r2SCAN predicts that rhombohedral Mg2HfTi2CN4 (R3m) has a decomposition energy ΔE_d (compound minus competing phases) of 76 meV atom⁻¹ and a D(E_F) of 0.05 per eV per atom.